Calculated properties

With r2SCAN+rVV10 shifted to the HSE06 gap, we obtain for C16H12O (P-1) a threshold energy for direct absorption of 1 per micrometer of 3.97 eV, a calculated absorption threshold measured from the band-gap energy of 0.12 eV, a threshold energy for direct absorption of 10 per micrometer of 4.11 eV, a direct absorption coefficient at 589 nm of 0.00 per μm and a photovoltaic efficiency limit of a 0.5 μm film from direct optical transitions of 0.0 %.
Calculations on yttrium nickel manganite (P2_1/c) with r2SCAN+U shifted to the HSE06 gap yield a threshold energy for direct absorption of 1 per micrometer of 3.37 eV, a calculated absorption threshold measured from the band-gap energy of 0.31 eV, a threshold energy for direct absorption of 10 per micrometer of 3.43 eV, a direct absorption coefficient at 589 nm of 0.00 per μm and a photovoltaic efficiency limit of a 0.5 μm film from direct optical transitions of 1.7 %.
With r2SCAN+rVV10 shifted to the HSE06 gap, we obtain for cesium sodium tin bromide (CsNaSnBr6) (P312) a threshold energy for direct absorption of 1 per micrometer of 3.38 eV, a calculated absorption threshold measured from the band-gap energy of 0.17 eV, a threshold energy for direct absorption of 10 per micrometer of 3.72 eV, a direct absorption coefficient at 589 nm of 0.00 per μm and a photovoltaic efficiency limit of a 0.5 μm film from direct optical transitions of 1.8 %.
With r2SCAN+rVV10 shifted to the HSE06 gap, we obtain for C16H10CoN12 (C2/m) a threshold energy for direct absorption of 1 per micrometer of 4.69 eV, a calculated absorption threshold measured from the band-gap energy of 0.77 eV, a threshold energy for direct absorption of 10 per micrometer of 4.99 eV, a direct absorption coefficient at 589 nm of 0.00 per μm and a photovoltaic efficiency limit of a 0.5 μm film from direct optical transitions of 0.0 %.
With r2SCAN+rVV10 shifted to the HSE06 gap, we obtain for C14H22N8O12 (P-1) a threshold energy for direct absorption of 1 per micrometer of 4.47 eV, a calculated absorption threshold measured from the band-gap energy of 0.10 eV, a threshold energy for direct absorption of 10 per micrometer of 5.55 eV, a direct absorption coefficient at 589 nm of 0.00 per μm and a photovoltaic efficiency limit of a 0.5 μm film from direct optical transitions of 0.0 %.
With r2SCAN+rVV10 shifted to the HSE06 gap, we obtain for Pb6MoO6(BO3)2 (Cmcm) a threshold energy for direct absorption of 1 per micrometer of 3.56 eV, a calculated absorption threshold measured from the band-gap energy of 0.56 eV, a threshold energy for direct absorption of 10 per micrometer of 3.97 eV, a direct absorption coefficient at 589 nm of 0.00 per μm and a photovoltaic efficiency limit of a 0.5 μm film from direct optical transitions of 0.9 %.
With r2SCAN+rVV10 shifted to the HSE06 gap, we obtain for C3H4CdIN3S (P2_1/c) a threshold energy for direct absorption of 1 per micrometer of 4.77 eV, a calculated absorption threshold measured from the band-gap energy of 0.10 eV, a threshold energy for direct absorption of 10 per micrometer of 4.96 eV, a direct absorption coefficient at 589 nm of 0.00 per μm and a photovoltaic efficiency limit of a 0.5 μm film from direct optical transitions of 0.0 %.
With r2SCAN shifted to the HSE06 gap, we obtain for SrAlF5 (P212121) a threshold energy for direct absorption of 1 per micrometer of 10.03 eV, a calculated absorption threshold measured from the band-gap energy of 0.21 eV, a threshold energy for direct absorption of 10 per micrometer of 10.88 eV, a direct absorption coefficient at 589 nm of 0.00 per μm and a photovoltaic efficiency limit of a 0.5 μm film from direct optical transitions of 0.0 %.